Computed values

When Y2InSe in R-3m is calculated with r²SCAN+SOC, the density of states within about 0.2 eV of the Fermi level is 0.410 states/eV per atom and the mean Fermi velocity is 5.354 10⁵ m/s. We ran HSE12 on Cu3GaSr in No. 107 and found that its volume is 19 Å³/atom. We ran rMS-RPBEl on CoNi2Pd in No. 160 (under biaxial strain of +2.4% in the (0001) plane, other dimensions fixed) and found that its magnetic moment is 0.9 μB/atom. When MgBeSn2P2As2 in P1 (+2% biaxial strain in the (001) plane) is calculated with GGA-PBEsol, the calculated smallest direct gap is 0.656 eV. We ran PET-OMat-S (machine-learned potential) on Ga3BP4 in R3m and found that its lowest optical phonon at the zone centre (negative if imaginary) is 67.82 cm⁻¹, its mean lattice thermal conductivity at 300 K is 19.17 W/(m K), its lattice thermal conductivity across the c axis at 300 K is 19.35 W/(m K), its lattice thermal conductivity along the c axis at 300 K is 18.83 W/(m K) and its mean lattice thermal conductivity at 300 K with a single isotope of each element is 19.87 W/(m K). When AlAuCs2H6 in No. 8 (lattice fixed to that of Cs2AuGaH6) is calculated with HSE (remark: doubtful: it relaxed to a cell whose proportions differ from the given one's by over 8%), the lowest optical phonon at the zone centre (negative if imaginary) is 32.95 cm⁻¹. When Al6As2PSb3 in No. 156 ((0001) biaxial strain, ε = -1.5%) is calculated with GGA-PBEsol, the energy relative to the unstrained cell is 5.082 meV/atom and the mean in-plane stress, positive in tension is -2.132 GPa. When As5Ga6InSb2 in No. 44 (at 3 GPa) is calculated with r²SCAN, the lowest optical phonon at the zone centre (negative if imaginary) is 31.20 cm⁻¹. We ran r²SCAN on ordered Sc0.5Ga0.5N in No. 129 and found that its volume is 11 Å³/atom. We ran WC on N5Nb3TaV in No. 156 and found that its density of states within about 0.2 eV of the Fermi level is 0.124 states/eV per atom. We ran GGA-PBEsol on ordered BaSe0.5Te0.5 in No. 166 (lattice fixed to that of Pb2SeTe) and found that its mean distance to the nearest neighbour is 3.101 Å and its mean distance from the Ba site to its 6 nearest neighbours is 3.136 Å. When Mg2O3Zn in No. 71 is calculated with EV93, the calculated band gap is 3.2 eV.